Computed values

HSE06+BSE predicts that Fr3LuF6 (space group I4/m) (remark: doubtful) has a ground-state direct-exciton binding energy of 1.835 eV, a lowest optically allowed excitonic transition energy of 5.720 eV and a real part of the complex refractive index at 589 nm with excitonic effects of 1.559. HSE06+BSE gives M'-type LuTaO4 (remark: doubtful) a ground-state direct-exciton binding energy of 1.082 eV, a lowest optically allowed excitonic transition energy of 5.303 eV and a real part of the complex refractive index at 589 nm with excitonic effects of 2.189. HSE06+BSE gives K2CaH3F (space group Immm) (+1% biaxial strain in the (001) plane) a ground-state direct-exciton binding energy of 1.194 eV, a lowest optically allowed excitonic transition energy of 3.310 eV and a real part of the complex refractive index at 589 nm with excitonic effects of 1.877. HSE06+BSE predicts that LiAgTaNbO6 (space group R3) has a ground-state direct-exciton binding energy of 0.460 eV, a lowest optically allowed excitonic transition energy of 3.426 eV and a real part of the complex refractive index at 589 nm with excitonic effects of 2.356.